Calculated properties

- Ruddlesden–Popper Sn2Ba3O7: r²SCAN bulk modulus B 125 GPa
- rock-salt SrO in Fm-3m: r²SCAN+D3(BJ) bulk modulus B 96 GPa [measured: bulk modulus = 88 GPa (ultrasonics)]
- tetragonal Ni9PtCoMn in P4mm, #99: MACE-MPA-0 (machine-learned potential) bulk modulus B 205 GPa
- trigonal Sn2InAu in P-3m1, #164: PET-OMAD-S (machine-learned potential) bulk modulus B 47 GPa
- 6R-CaSi2: GGA-PBEsol bulk modulus B 66 GPa
- tetragonal Pd5CoFe6 in P4/mmm, #123: MACE-MPA-0 (machine-learned potential) bulk modulus B 169 GPa
- cubic GeSnO3 in Pm-3m, #221: PET-OMAD-S (machine-learned potential) bulk modulus B 168 GPa
- trigonal PbSiC2 in P3m1, #156: GGA-PBEsol bulk modulus B 145 GPa
- monoclinic ordered PbS0.5Se0.5 in C2/m, #12: GGA-PBEsol bulk modulus B 57 GPa
- trigonal Al6N3AsP2 in P31m, #157: PET-OMat-S (machine-learned potential) bulk modulus B 106 GPa
- tetragonal Nb3Hf2N5 in I4/mmm, #139: SevenNet-0 (machine-learned potential) bulk modulus B 291 GPa
- WRu2Al in Fm-3m: GGA-PBEsol bulk modulus B 280 GPa
- Ba2AlTaO6 in Fm-3m, started as C2/m: MACE-MPA-0 (machine-learned potential) bulk modulus B 160 GPa
- trigonal AlAgTi in P3m1, #156, on the lattice of TiCuAl: MACE-MPA-0 (machine-learned potential) bulk modulus B 169 GPa
- trigonal Al2InSb3 in P3m1, #156: BLYP+D3 bulk modulus B 46 GPa
- trigonal ordered In0.5Al0.5N in P3m1, #156: GGA-PBE bulk modulus B 151 GPa
- ZrSiC2 in P4/mmm: SevenNet-l3i5 (machine-learned potential) (remark: doubtful: it relaxed to a cell whose proportions differ from the given one's by over 8%) bulk modulus B 207 GPa
- hexagonal ordered InSe0.5S0.5 in P-6m2, #187: PBE+D3(BJ) bulk modulus B 29 GPa
- Mg2SSe in P-4m2: CHGNet 0.3.0 (machine-learned potential) bulk modulus B 51 GPa
- tetragonal Ni3Co3FeMn in P4mm, #99: PET-OMat-S (machine-learned potential) bulk modulus B 168 GPa
- trigonal HgCdBeSe3 in P3m1, #156: r²SCAN bulk modulus B 55 GPa
- hexagonal RhCo in P-6m2, #187: MACE-MPA-0 (machine-learned potential) bulk modulus B 226 GPa
- rhombohedral Co3IrSi4 in R3, #146: GFN1-xTB (tight binding) bulk modulus B 171 GPa
- tetragonal NiPt2Fe in P4/mmm, #123: EAM (force field) (remark: not the ground state) bulk modulus B 212 GPa
- orthorhombic Ti2ZrPb3O9 in Cmm2, #35: MACE-MPA-0 (machine-learned potential) bulk modulus B 68 GPa
- monoclinic VRuO4 in P21/c, #14: SevenNet-0 (machine-learned potential) bulk modulus B 256 GPa
- beta-tin Si in I41/amd: AM05 bulk modulus B 116 GPa [measured: Si (cubic diamond, Fd-3m): bulk modulus = 98 GPa (298 K)]
- orthorhombic ordered Cu2Sb0.25As0.75 in Amm2, #38: PET-OMAD-S (machine-learned potential) bulk modulus B 113 GPa
- Ga2AsBi in P-4m2: GGA-PBEsol (remark: doubtful: the cell is unstable against strain in DFT) bulk modulus B 53 GPa
- hexagonal GaAs in P63/mmc, #194: LDA bulk modulus B 84 GPa [measured: GaAs (cubic, F-43m): bulk modulus = 75 GPa]
- monoclinic MnCd5Se2Te4 in Cm, #8: MACE-MPA-0 (machine-learned potential) bulk modulus B 37 GPa
- Li2ZnTiO4 in P-6m2: PET-OMat-S (machine-learned potential) bulk modulus B 113 GPa